crystal & symmetry & system & theory & remark & result \\
\hline
HfZn$_{2}$O$_{4}$ & C2/m & - & DFT (r2SCAN) & - & maximum phonon wavenumber 760 1/cm; centroid of the phonon DOS 329 1/cm; Debye temperature θ$_{D}$ from the average phonon frequency 631 K; largest phonon band gap 0 1/cm; energy of zero-point lattice vibrations 61.2 meV atom⁻¹; c$_{v}$ at 298 K 0.369 J/g·K \\
InGa3N4 & P-43m & - & DFT (r2SCAN) & signs depend on the cell's orientation & frequency-doubling coefficient d$_{14}$ 1.51 pm/V \\
VBiCa$_{2}$O$_{6}$ & Cmc2$_{1}$ & - & DFT (r2SCAN) & - & energy above the ground-state hull 0.0 meV atom⁻¹; atomisation energy per atom 5.52 eV per atom; mass density 4.93 g/cc; heat of formation with spin-orbit effects included -2.660 eV per atom \\
CsNbP$_{2}$O$_{8}$ & C2/m & negative charge carriers (e⁻) & HSE06 with spin–orbit coupling & - & Seebeck coefficient α for a doping density of 1e+18/cm³ at 300 K -599 μV/K; Seebeck coefficient α for a doping density of 1e+19/cm³ at 300 K -401 μV/K; Seebeck coefficient α for a doping density of 1e+20/cm³ at 300 K -212 μV/K; Seebeck coefficient α for a doping density of 1e+21/cm³ at 300 K -83 μV/K \\